{"formula": "amorphous In2O3 (a-In2O3)", "case": "O atom (bonded to 4 In; 3.23 Å from the defect) at an O vacancy (charge +2; the missing O was bonded to 3 In; nearest metals In at 2.2 Å, In at 2.6 Å, In at 2.7 Å, In at 3.4 Å and In at 3.7 Å)", "xc": "LAK on r2SCAN geometries", "remark": "such values missed their lab check; a learned potential made the glass; includes a lasting rearrangement of the glass; the sign means little, as η is near 1", "¹⁷O quadrupole coupling C_Q (eQV_zz/h) [MHz]": -2.17}
{"formula": "amorphous In-Ga-Zn-O (In:Ga:Zn = 5:1:6)", "case": "O atom (bonded to 2 In and 1 Ga at 1.84 to 2.16 Å), defect-free quenched configuration #4", "xc": "LAK on r2SCAN geometries", "remark": "such values missed their lab check; a learned potential made the glass", "¹⁷O quadrupole coupling C_Q (eQV_zz/h) [MHz]": 4.68}
{"formula": "InGaZnO4 (amorphous, low density, 5.24 g/cm³)", "case": "O atom (bonded to 1 In and 3 Zn; 3.16 Å from the defect) at an O vacancy holding one H (charge +1; as H on metal; the missing O was bonded to 1 In and 2 Zn; nearest metals In at 1.9 Å, Zn at 2.2 Å, Zn at 2.3 Å, Zn at 3.3 Å and In at 4.1 Å)", "xc": "LAK on r2SCAN geometries", "remark": "such values missed their lab check; a learned potential made the glass; includes a lasting rearrangement of the glass", "¹⁷O quadrupole coupling C_Q (eQV_zz/h) [MHz]": 2.15}
{"formula": "amorphous In-Ga-Zn oxide (In:Ga:Zn = 1:3:2)", "case": "O atom (bonded to 2 Ga and 1 Zn; 3.65 Å from the defect) (the lower in coupling of 2 such) at interstitial H (charge -1; as H on metal; nearest metals Ga at 1.6 Å, Ga at 2.4 Å, Zn at 2.4 Å, Ga at 2.8 Å and Zn at 2.9 Å)", "xc": "r²SCAN", "remark": "such values missed their lab check; a learned potential made the glass; usually not the lowest form at this charge; includes a lasting rearrangement of the glass", "¹⁷O quadrupole coupling C_Q (eQV_zz/h) [MHz]": 4.54, "quadrupolar asymmetry parameter ηQ": 0.82}
{"formula": "amorphous indium-zinc oxide (1:3 In:Zn)", "case": "O atom (neighbours Zn at 1.93 Å (which has 4 O), Zn at 2.08 Å (4 O), In at 2.13 Å (4 O), In at 2.48 Å (6 O); 1.81 Å from the defect) at an O vacancy (charge +2; the missing O was bonded to 4 In; nearest metals In at 2.2 Å, In at 2.5 Å, In at 2.6 Å, In at 2.6 Å and Zn at 2.9 Å)", "xc": "HSE06 on r2SCAN geometries", "remark": "such values missed their lab check; a learned potential made the glass", "¹⁷O quadrupole coupling C_Q (eQV_zz/h) [MHz]": -2.33, "quadrupolar asymmetry parameter ηQ": 0.40}
{"formula": "amorphous gallium-zinc oxide (5:1 Ga:Zn)", "case": "O atom (bonded to 2 Ga and 1 Zn at 1.82 to 2.09 Å), defect-free quenched configuration #2", "xc": "LAK on r2SCAN geometries", "remark": "such values missed their lab check; a learned potential made the glass", "¹⁷O quadrupole coupling C_Q (eQV_zz/h) [MHz]": 5.43}
{"formula": "amorphous Ga2O3", "case": "O atom (bonded to 3 Ga; 3.50 Å from the defect) at interstitial H (charge -1; as a hydroxyl; nearest metals Ga at 2.0 Å, Ga at 2.5 Å, Ga at 2.5 Å, Ga at 3.1 Å and Ga at 3.7 Å)", "xc": "LAK on r2SCAN geometries", "remark": "such values missed their lab check; a learned potential made the glass; metals trap two of the electrons, and in HSE06 such forms are almost never as stable as charge +1", "¹⁷O quadrupole coupling C_Q (eQV_zz/h) [MHz]": 4.89}
{"formula": "amorphous In-Ga-Zn-O (In:Ga:Zn = 1:1:2)", "case": "O atom (bonded to 2 Ga and 1 Zn at 1.84 to 1.97 Å), defect-free quenched configuration #6", "xc": "r²SCAN", "remark": "such values missed their lab check; a learned potential made the glass", "¹⁷O quadrupole coupling C_Q (eQV_zz/h) [MHz]": 5.68, "quadrupolar asymmetry parameter ηQ": 0.33}
{"formula": "amorphous In-Ga-Zn-O (In:Ga:Zn = 2:2:1)", "case": "O atom (bonded to 1 In and 2 Ga at 1.83 to 2.12 Å), defect-free quenched configuration #4", "xc": "r²SCAN", "remark": "such values missed their lab check; a learned potential made the glass", "¹⁷O quadrupole coupling C_Q (eQV_zz/h) [MHz]": 4.85, "quadrupolar asymmetry parameter ηQ": 0.88}
{"formula": "amorphous In-Ga-Zn-O (In:Ga:Zn = 3:1:2)", "case": "O atom (of a hydroxyl; neighbours Zn at 2.14 Å (which has 5 O), In at 2.15 Å (6 O), In at 2.57 Å (6 O); H at 0.979 Å; 0.98 Å from the defect) at interstitial H (charge +1; as a hydroxyl; nearest metals Zn at 2.4 Å, In at 2.5 Å, In at 2.7 Å, Ga at 3.0 Å and In at 3.0 Å)", "xc": "HSE06 on r2SCAN geometries", "remark": "such values missed their lab check; a learned potential made the glass", "¹⁷O quadrupole coupling C_Q (eQV_zz/h) [MHz]": -5.19, "quadrupolar asymmetry parameter ηQ": 0.30}
{"formula": "amorphous In-Ga-Zn oxide (In:Ga:Zn = 1:3:6)", "case": "O atom (neighbours Ga at 1.86 Å (which has 4 O), Ga at 1.98 Å (4 O), Zn at 2.06 Å (4 O), Zn at 2.08 Å (4 O); 3.01 Å from the defect) at an O vacancy (charge 0; the missing O was bonded to 2 Ga and 1 Zn; nearest metals Ga at 1.3 Å, Ga at 1.7 Å, Zn at 2.3 Å, Ga at 3.1 Å and Zn at 3.1 Å)", "xc": "r²SCAN", "remark": "such values missed their lab check; a learned potential made the glass", "¹⁷O quadrupole coupling C_Q (eQV_zz/h) [MHz]": -3.31, "quadrupolar asymmetry parameter ηQ": 0.24}
{"formula": "amorphous In-Ga oxide (In:Ga = 1:1)", "case": "O atom (bonded to 3 In at 2.03 to 2.11 Å), defect-free, quenched sample 4", "xc": "HSE06 on r2SCAN geometries", "remark": "such values missed their lab check; a learned potential made the glass", "¹⁷O quadrupole coupling C_Q (eQV_zz/h) [MHz]": 5.82}